First-principles data

## ordered Mg$_{0.75}$Zn$_{0.25}$Se (P$\bar{4}$3m)
r²SCAN+rVV10 results
mean linear thermal expansion (1000 K): 6.9 ppm/K
mean linear thermal expansion (1300 K): 6.9 ppm/K

## black dioptase (CuSiO$_{3}$), temperature: 300 K
r2SCAN results
lattice thermal conductivity: 7.5 W/(m K)
isotopically pure lattice thermal conductivity: 7.6 W/(m K)
lattice thermal conductivity in 100 nm grains: 4.3 W/(m K)
lattice thermal diffusivity: 4.3 mm²/s
isochoric heat capacity: 1.76 MJ/(m³ K)
heat capacity weighted anharmonic linewidth percent of frequency: 1.1